Simulation summary

compound & symmetry & system & functional & remark & result & experimental value \\
\hline
TiHf2CN2(10-10) & P-3m1 & 8.3 Å thick layer & PBE & - & workfunction 3.68 eV & - \\
Bi2GaScO6 & R3 & - & MACE-MPA-0 (machine-learned potential) & - & heat of formation -2.09 eV/atom & - \\
scheelite-type SrMoO4 & I41/a & - & PBE0@PBE & - & computed electronic band gap 6.27 eV & - \\
PbPt(11-20) & P63/mmc & 8.6 Å thick layer & PBEsol & - & ⟨dNN⟩ 2.739 Å; distance between the top and bottom atomic planes of the slab 6.745 Å; shortest interatomic distance 2.720 Å & - \\
thortveitite-type Y2Si2O7(110) & - & 10.7 Å thick layer & PET-MAD-S 1.6 (machine-learned potential) & - & specific surface energy 1.16 J/m² & - \\
IrCuAl2 & P4/mmm & (110) surface, 10.5 Å film & PBE & doubtful: it includes the strain energy of another functional's geometry & specific surface energy 1.47 J/m² & - \\
Sb2S3 & C2/m & ultrathin sheet, 2-layer-thick film & HSE06@PBE & - & computed electronic band gap 1.66 eV & bulk Sb2S3 (stibnite, Pnma): band gap 1.72 eV \\
Ir3Li & Imm2 & - & PBEsol & - & heat of formation -0.12 eV/atom & - \\
PdTiSi2(010) & Pmc21 & 14.3 Å thick layer & PBEsol & - & specific surface energy 1.57 J/m² & - \\
MgSiO3 ilmenite(10-11) & - & 7.9 Å thick layer & rigid-ion Morse (force field) & - & specific surface energy 1.70 J/m² & - \\
marcasite FeTe2(010) & - & 6.2 Å thick layer & PBEsol & doubtful & workfunction 4.78 eV & - \\
GeSi2C2Sn & Cm & Sn_Ge[0], 36-atom supercell, referenced to the pure elements & LDA & - & E_form 1.28 eV & - \\